Calculated properties

- nickelous sulfate (P2₁/m), at 600 K: r2SCAN+U+rVV10 median mean free path of heat-carrying phonons 8.8 nm, median group velocity v_g of the heat carriers 2.8 km s⁻¹, thermal-conductivity-weighted median phonon lifetime 2.7 ps
- alpha-samarium metaborate, at 300 K: r2SCAN median mean free path of heat-carrying phonons 7.7 nm, median group velocity v_g of the heat carriers 3.4 km s⁻¹, thermal-conductivity-weighted median phonon lifetime 3.3 ps